First-principles data

HgCaC4N4S4 (I-4) / vdW-DF3-opt1 / mean electron effective mass: 1.54 electron masses
Ba2SrAl2MoO9 (P-3m1) / r2SCAN meta-GGA / mean electron effective mass: 1.32 electron masses
MgNa2SnTe4 (I-4) / r2SCAN meta-GGA (remark: doubtful: it relaxed to a cell whose proportions differ from the given one's by over 8%) / mean electron effective mass: 0.79 electron masses
CaCu2Se2 (P-3m1) / vdW-DF-C09 / mean electron effective mass: 0.12 electron masses
Ag2CdHfSe2Te2 (Fmm2) / HSE06 hybrid DFT (remark: doubtful) / mean electron effective mass: 0.65 electron masses
NH4At (Imm2) / r2SCAN meta-GGA / mean electron effective mass: 0.29 electron masses
InGa2AlSb4 (Amm2) / HSE06 hybrid DFT (remark: doubtful) / mean electron effective mass: 0.05 electron masses
Cu2ScAlSe4 (I-42m) / r2SCAN meta-GGA / mean electron effective mass: 0.99 electron masses